Crystal, Space group, System, Method, Remark, ²⁹Si isotropic hyperfine coupling constant [MHz], Anisotropic ²⁹Si hyperfine constant b (A∥ = a + 2b) [MHz]
diamond cubic Si, Fd-3m, "B on Si's site next to Se on Si's site, charge 0, spin 1/2, about Cs symmetry, nucleus: Si with 4 Si at 2.36 Å, 8.07 Å from the atom with the most spin, mean of 2 alike", PBEsol on HSE06 geometries, probably depends on the cell's size; the isotropic part lacks core polarization, -14.3, -0.32
4H-SiC, -, "niobium substituting for silicon, 4H polytype, charge 0, spin 1/2, on the quasi-cubic site of Si, about C1 symmetry, nucleus: Si with 4 C at 1.85 to 1.89 Å, 3.16 Å from the atom with the most spin", r²SCAN on HSE06 geometries, not fully relaxed; the isotropic part lacks core polarization, -54.8, -2.47